Compound; Space group; Case; Functional; Remark; Result; expt.
alpha-NaFeO2-type sodium indate; -; lattice parameters set to CuInO2 values; DFT-PBE; doubtful; hole mass (harmonic mean over directions) 1.748 m_e; -
zincblende aluminum monophosphide; -; -; PBEsol+D3; -; hole mass (harmonic mean over directions) 0.347 m_e; -
delta-HAlO2; Pmn21, orthorhombic; +3% biaxial strain parallel to (001), zero out-of-plane strain; DFT-PBEsol; doubtful; hole mass (harmonic mean over directions) 1.102 m_e; -
tetragonal Zn2STe; P-4m2, tetragonal; +3.6% biaxial strain parallel to (001), zero out-of-plane strain; DFT-PBEsol; -; "hole mass (harmonic mean over directions) 0.211 m_e; energy relative to the unstrained cell 21.63 meV/atom; mean in-plane stress, positive in tension 4.216 GPa"; -
zincblende zinc monosulfide; -; (001) plane strained biaxially by +3%; optB88-vdW; -; "hole mass (harmonic mean over directions) 0.362 m_e; energy relative to the unstrained cell 8.763 meV/atom; mean in-plane stress, positive in tension 2.361 GPa"; unstrained ZnS (zincblende, F-43m): hole mass 0.59 m_e (300 K)
Al3AsSb2; I-4m2; -; r2SCAN+D3(BJ); -; hole mass (harmonic mean over directions) 0.216 m_e; -
cubic titanium nickel germanide TiNiGe; F-43m, cubic; lattice parameters set to TiPtGe values; DFT (LDA); -; "hole mass (harmonic mean over directions) 0.876 m_e; largest spin moment on one atom 0.000 μB"; -
trigonal scandium indium nitride ScInN2; P3m1, trigonal; -; revTPSS; doubtful; hole mass (harmonic mean over directions) 0.541 m_e; -
CaF2; Fm-3m; -1.5% biaxial strain in the (001) plane; DFT-PBEsol; -; "hole mass (harmonic mean over directions) 1.841 m_e; energy relative to the unstrained cell 4.277 meV/atom; mean in-plane stress, positive in tension -2.914 GPa"; -
rhombohedral lithium bismuth selenide LiBiSe2; R-3m, rhombohedral; -; DFT-PBEsol; -; "hole mass (harmonic mean over directions) 0.758 m_e; shear modulus (Hill average) 24.90 GPa; Young's modulus (Hill average) 62.35 GPa; elastic constant C11 83.90 GPa; elastic constant C12 27.05 GPa"; -
half-Heusler NiTiSi; -; -; DFT-PBEsol; -; "hole mass (harmonic mean over directions) 1.143 m_e; shear modulus (Hill average) 100.5 GPa; Young's modulus (Hill average) 252.1 GPa; elastic constant C11 289.2 GPa; elastic constant C12 112.0 GPa"; -
trigonal scandium aluminum gallium nitride ScAlGaN3; P3m1, trigonal; -; DFT-PBE; -; hole mass (harmonic mean over directions) 0.693 m_e; -
tetragonal sodium mercury sulfide Na2HgS2; I4/mmm, tetragonal; -; mBJ; doubtful; hole mass (harmonic mean over directions) 1.450 m_e; -
zincblende indium monophosphide; -; uniaxial ε_[001] = -2.25%, ε⊥ = 0; revPBE; -; "hole mass (harmonic mean over directions) 0.099 m_e; energy relative to the unstrained cell 3.584 meV/atom; uniaxial stress, positive in tension -1.895 GPa"; unstrained InP (F-43m): hole mass 0.6 m_e (300 K)
NaCl-type strontium monosulfide; -; +0.5% uniaxial strain parallel to [001]; DFT-PBE; -; "hole mass (harmonic mean over directions) 0.523 m_e; energy relative to the unstrained cell 0.233 meV/atom; uniaxial stress, positive in tension 0.518 GPa"; -
rhombohedral scandium aluminum nitride ScAlN2; R-3m, rhombohedral; (0001) plane strained biaxially by -0.8%; DFT (LDA); -; "hole mass (harmonic mean over directions) 0.485 m_e; energy relative to the unstrained cell 2.270 meV/atom; mean in-plane stress, positive in tension -4.887 GPa"; -